Simulation summary

monoclinic Ba<sub>2</sub>Gd<sub>2</sub>O<sub>13</sub>Si<sub>4</sub> in #15, 300 K; r2SCAN; frequency at 50% cumulative lattice thermal conductivity 46 1/cm; frequency at 90% cumulative lattice thermal conductivity 177 1/cm
cubic Mg<sub>3</sub>NiO<sub>4</sub> in #221, Ni 2p3/2; r2SCAN+U; binding energy relative to the valence band maximum 855.85 eV